Computed values

PBEsol on r²SCAN geometries gives one impact of a neutral 75 eV Ar atom on (2×1)-reconstructed silicon (100) surface with one chlorine atom bonded to each dimer atom (incident along the normal, aimed at a point 0.1 Å from the highest Si atom, on a line that passes 0.75 Å from Cl 1.9 Å above the top and 0.10 Å from Si at the top, slab at 0 K, at the moment of the greatest force on the projectile) (remark: not checked against measurements; one trajectory, not a mean) an E_pot relative to the resting slab plus the isolated projectile of 24.89 eV.